DFT results

1. a Si dangling bond (backed by two Si and one O) with added SH near the interface of HfO2 on Si(001), 0.5 Å into the Si from interface 1, the upper (001) face of Si against HfO2: HISS (remark: one site in one model; the site was built around H, so may be tight; a lower structure may be missing; the passivant also bonds to other atoms; not checked against measurements) passivation reaction energy (negative if exothermic) exchanging atoms with orthorhombic S8 and H2 molecules (Fermi level at mid-gap of Si) -1.75 eV, energy change on passivation by H2S, giving off 1/2 H2, with the Fermi level at the centre of the silicon band gap (negative if energy is released) -1.25 eV